Calculated properties

Formula, Symmetry, Case, Theory, Remark, Result
IrMnRuSb, F4̄3m, -, DFT (r2SCAN), -, heat of formation -0.22 eV/atom
FeH₂Zr₂, I4/mmm, -, DFT (r2SCAN), -, volume 12.3 Å^3/atom
Zr4NiBi2, I4/mcm, -, DFT-PBE, -, net magnetization 0.00 Bohr magnetons per atom
B₄Si₂Zr₃, Immm, -, DFT-PBE, -, net magnetization 0.00 Bohr magnetons per atom
K₂MgS₄Si, I4̄2m, -, r²SCAN+rVV10, -, calculated band gap 4.21 eV
AcO₁₂Sm₂V₃, I4₁/amd, temperature: 1200, "PET-OMat corrected by r²SCAN, by classical dynamics at 300 K", -, coefficient of linear thermal expansion (CLTE) at 300 K from MD simulations using a DFT-corrected machine-learning potential 5.1 10⁻⁶/K
Co₂O₅Rb₃, Cm, -, r²SCAN+U, the magnetic order is undecided, largest local moment 2.87 Bohr magnetons; spontaneous magnetization 0.05 T; min(E_non-FM) − EFM -265 meV per magnetic atom
CrGeO₄, C2/m, -, r²SCAN+U, -, volume 9.5 Å^3/atom
Ag₃BiS₃, R3c, -, DFT (r2SCAN), -, volume 22.8 Å^3/atom
Si5O(PO4)6, R-3, -, DFT (r2SCAN), -, net magnetization 0.00 Bohr magnetons per atom
BaCaO₆SrW, Cm, -, DFT (r2SCAN), -, mass per unit volume 6.29 g cm⁻³; signed distance to the hull of all other phases (positive above) 13 meV/atom; cohesive energy Ec 6.14 eV/atom
Br₆GdKNa₂, P2₁, -, r²SCAN+rVV10, -, volume 30.6 Å^3/atom
NaZr2TiF11, C2/m, -, DFT (r2SCAN), -, mass per unit volume 3.49 g cm⁻³
CuPS, C2/c, -, HSEsol, -, heat of formation -0.29 eV/atom
Sr2PCl, R-3m, -, evGW0 from PBE, -, lowest direct quasiparticle bandgap at the evGW₀ level 2.86 eV
BiCaI₆K, P312, -, vdW-DF-cx, -, net magnetization 0.00 Bohr magnetons per atom